Computed values

At the PBEsol level, the (11-20) surface of AuBi2Te (R-3m) (4.2 Å film) shows a surface formation energy of 0.36 J m-2. At the LDA level, the (001) surface of orthorhombic Mo6Ti (No. 69) (15.4 Å thick film) (remark: doubtful: it includes the strain energy of another functional's geometry) shows a surface formation energy of 3.37 J m-2. According to PET-MAD-S 1.6 (machine-learned potential), the (010) surface of orthorhombic Au2I4RbTl (No. 23) (4.3 Å thick film) has a surface formation energy of 0.14 J m-2. At the PET-OMat-S (machine-learned potential) level, the (100) surface of La6AgGa (I4/mmm) (13.3 Å film) shows a surface formation energy of 0.57 J m-2. According to HISS, the (11-20) surface of rhombohedral CdS3Zn2 (No. 160) (7.8 Å thick film) (remark: doubtful: it includes the strain energy of another functional's geometry) has a surface formation energy of 0.41 J m-2. At the PET-OMAD-S (machine-learned potential) level, the (11-20) surface of trigonal Ag2BaSrZn2 (No. 164) (6.9 Å thick film) shows a surface formation energy of 0.64 J m-2. According to r2SCAN, the (110) surface of monoclinic Au3NiPd2Sn6 (No. 12) (4.0 Å thick film) has a surface formation energy of 0.78 J m-2. According to r2SCAN, the (110) surface of tetragonal MoRh (No. 123) (11.5 Å thick film) has a surface formation energy of 3.04 J m-2. At the HSE06 level, the (101) surface of tetragonal Bi2CTi6 (No. 139) (14.5 Å thick film) (remark: doubtful: it includes the strain energy of another functional's geometry) shows a surface formation energy of 1.17 J m-2. At the HSE06 level, the (001) surface of orthorhombic Ga3Sr2 (No. 63) (10.8 Å thick film) (remark: doubtful: it includes the strain energy of another functional's geometry) shows a surface formation energy of 0.86 J m-2. According to r2SCAN+SOC, the (10-10) surface of trigonal Br3FrRb2 (No. 164) (8.6 Å thick film) (remark: doubtful: it includes the strain energy of another functional's geometry) has a surface formation energy of 0.29 J m-2. According to PBEsol, the (110) surface of Nb5Mn (P4/mmm) (9.0 Å film) has a surface formation energy of 2.41 J m-2. At the PET-MAD-S 1.6 (machine-learned potential) level, the (100) surface of tetragonal AgSb4Sn5 (No. 139) (12.0 Å thick film) shows a surface formation energy of 0.25 J m-2. According to HSE06, the (101) surface of tetragonal AgSr2 (No. 140) (10.5 Å thick film) (remark: doubtful: it includes the strain energy of another functional's geometry) has a surface formation energy of 0.41 J m-2. According to mBEEF, the (10-10) surface of hexagonal Al6La2Zn3 (No. 189) (6.7 Å thick film) (remark: doubtful: it includes the strain energy of another functional's geometry) has a surface formation energy of 1.18 J m-2. According to r2SCAN+SOC, the (110) surface of cubic Cs2F6KRh (No. 225) (12.7 Å thick film) (remark: doubtful: it includes the strain energy of another functional's geometry) has a surface formation energy of 0.40 J m-2. At the r2SCAN level, the (10-10) surface of hexagonal CoIn8 (No. 189) (13.5 Å thick film) shows a surface formation energy of 0.50 J m-2. According to HSE06, the (010) surface of monoclinic Ag5Se6Sn (No. 12) (17.3 Å thick film) (remark: doubtful: it includes the strain energy of another functional's geometry) has a surface formation energy of 0.39 J m-2. According to PBEsol, the (100) surface of SrCu4Ga4 (I4/m) (8.3 Å film) has a surface formation energy of 1.04 J m-2. According to PET-OMat-S (machine-learned potential), the (010) surface of monoclinic BiRhSr (No. 11) (4.5 Å thick film) has a surface formation energy of 0.67 J m-2. According to r2SCAN, the (010) surface of monoclinic CoMo2W2 (No. 8) (7.8 Å thick film) has a surface formation energy of 3.36 J m-2. At the r2SCAN level, the (100) surface of tetragonal Ga3Ti2 (No. 83) (15.5 Å thick film) shows a surface formation energy of 1.66 J m-2. According to HSE06, the (100) surface of tetragonal Pd6SiZn (No. 139) (4.0 Å thick film) (remark: doubtful: it includes the strain energy of another functional's geometry) has a surface formation energy of 1.20 J m-2. At the MACE-MPA-0 (machine-learned potential) level, the (100) surface of orthorhombic Ni3SbSn2 (No. 63) (11.8 Å thick film) shows a surface formation energy of 1.12 J m-2.